Computed values

* kyanite (Al2SiO5) (P-1), -1.2% biaxial strain in the (100) plane: rigid-ion Morse (force field) strain energy per atom 3.411 meV per atom, average in-plane stress (tensile positive) -5.089 GPa
* ordered Sc0.2In0.6Al0.2N (Imm2), (001) plane strained biaxially by +1%: DFT-PBEsol strain energy per atom 1.130 meV per atom, average in-plane stress (tensile positive) 1.265 GPa